Simulation summary

[PBEsol on rescaled r2SCAN geometries] Al₂Pt [Fm3̄m], B bound to the Pt vacancy (remark: not checked against measurements; the lowest interstitial has a host atom off its site, which may take a high barrier to reach; in the undisturbed crystal it would dissolve less, bind to vacancies much more strongly and perhaps move faster): log10 of the vacancy concentration per host atom required to trap 50% of the B at 100 °C = -30.0, log10 of the vacancy concentration per host atom required to trap 50% of the B at 400 °C = -16.5, log10 of the vacancy concentration per host atom required to trap 50% of the B at 800 °C = -10.2
[RPBE on rescaled r2SCAN geometries] WC [P6̄m2], B bound to the C vacancy (remark: not checked against measurements): log10 of the vacancy concentration per host atom required to trap 50% of the B at 100 °C = -34.8, log10 of the vacancy concentration per host atom required to trap 50% of the B at 400 °C = -19.5, log10 of the vacancy concentration per host atom required to trap 50% of the B at 800 °C = -12.3
[PBEsol on rescaled r2SCAN geometries] MoN [Pnma], B bound to the N vacancy (remark: not checked against measurements): log10 of the vacancy concentration per host atom required to trap 50% of the B at 100 °C = -59.8, log10 of the vacancy concentration per host atom required to trap 50% of the B at 400 °C = -33.2, log10 of the vacancy concentration per host atom required to trap 50% of the B at 800 °C = -20.8